Simulation summary

According to r²SCAN, Mg6ZnAl [Amm2] has a volume of 20.1 Å³ per atom.
At the r²SCAN level, orthorhombic Ni-Ag-In compound NiAg8In5 [Amm2] (at 20 gigapascals) shows a volume of 16.0 Å³ per atom.
According to HSE06+D3, AlGaSe2 [Cm] has a volume of 25.3 Å³ per atom.
According to PBEsol, tetragonal Nb-Au compound NbAu [P4/mmm] (ε_biax = +2% in the (001) plane) has a volume of 17.1 Å³ per atom.
At the HSE06 level, tetragonal Lu-Pd compound LuPd4 [I4/m] shows a volume of 16.6 Å³ per atom.
At the GAM level, hexagonal Sc4InSnC2 (scandium indium tin carbide) [P-6m2] shows a volume of 18.7 Å³ per atom.
According to r²SCAN, Hf2Si6C7Ge [R3m] has a volume of 12.7 Å³ per atom.
At the LDA level, orthorhombic SnSi4C3Ge2 [Imm2] shows a volume of 15.7 Å³ per atom.
At the r²SCAN level, hexagonal Hf-Ir-Pd-In compound Hf3IrPdIn3 [P-6] (ε_biax = -2% in the (11-20) plane) shows a volume of 19.5 Å³ per atom.
According to r²SCAN, trigonal Cd-Al compound Cd2Al3 [P-3m1] has a volume of 21.3 Å³ per atom.
At the r²SCAN+D3(BJ) level, monoclinic AgNCO [Cm] shows a volume of 13.8 Å³ per atom.
According to PBEsol, tetragonal Zr2W3TiC6 (zirconium tungsten titanium carbide) [P4mm] (ε_biax = +1% in the (100) plane) has a volume of 11.1 Å³ per atom.